Computed values

Ta4W3As2 in I4/mmm
functional: r2SCAN
net magnetization: 0.00 μ_B/atom

Bi2InTaO7 in Imma
functional: HSE06
net magnetization: 0.00 μ_B/atom

TiTaAuN in P-3m1
functional: PBEsol
net magnetization: 0.00 μ_B/atom

SrSbO3 in P2_1/c
functional: r2SCAN
net magnetization: 0.00 μ_B/atom

CaMg2Mn2(CN2)5 in P-1
functional: r2SCAN+rVV10
net magnetization: 0.00 μ_B/atom

Sr3P2H4 in P2_1/m
functional: r2SCAN
net magnetization: 0.00 μ_B/atom

LiCuAl2Se2S2 in C2
functional: HSE06
net magnetization: 0.00 μ_B/atom

Au2In in I4/mmm
functional: r2SCAN
net magnetization: 0.00 μ_B/atom

SrY2Al2Ge2Te3 in R3m
functional: r2SCAN+rVV10
net magnetization: 0.00 μ_B/atom

TiSiO4 in F-43m
functional: r2SCAN
net magnetization: 0.00 μ_B/atom

ScPt7 in Fm-3m
functional: r2SCAN
net magnetization: 0.00 μ_B/atom

Ti2InAs2O in I4/mcm
functional: r2SCAN
net magnetization: 0.00 μ_B/atom

Cs3ZnVSe5 in C2/m
functional: r2SCAN+rVV10
net magnetization: 0.00 μ_B/atom

La3Te3S in R3c
functional: r2SCAN+rVV10
net magnetization: 0.00 μ_B/atom

CuPd(HCO3)(NO3)3 in P-1
functional: r2SCAN+U+rVV10
net magnetization: 0.00 μ_B/atom

Zr8Ge8Sb2AsTe5 in Cmm2
functional: r2SCAN
net magnetization: 0.00 μ_B/atom

Ta2Sb in P4/nmm
functional: r2SCAN+D4
net magnetization: 0.00 μ_B/atom

Yb5Te4S in R-3m
functional: r2SCAN+rVV10
net magnetization: 0.00 μ_B/atom

Sr12O11 in P2/m
functional: r2SCAN
net magnetization: 0.00 μ_B/atom

MgCdSi2As4 in I-4
functional: HSE06
net magnetization: 0.00 μ_B/atom

Gd7ScSi6O24 in R3
functional: r2SCAN
remark: the magnetic order is undecided
net magnetization: 0.18 μ_B/atom

MgNiGeO4 in Imma
functional: r2SCAN
net magnetization: 0.00 μ_B/atom

cinnabar-type HgTe
functional: r2SCAN+rVV10
net magnetization: 0.00 μ_B/atom

Ni4Al3Ge in Im-3m
functional: r2SCAN
net magnetization: 0.00 μ_B/atom